Q: What does DFT (PBEsol) give for the band of the Co-O stretch of O bonded to three Co and Mo (mixed with the Mo-O stretch of O bonded to three Co and Mo; one mode per cell) at the reacting site after the step MoOCl4 → MoOCl3* + Cl* on bare Co(0001) (0.8 nm² cell) (remark: the product may have lower forms)?
A: The average bond length for the stretching mode is 1.986 angstrom.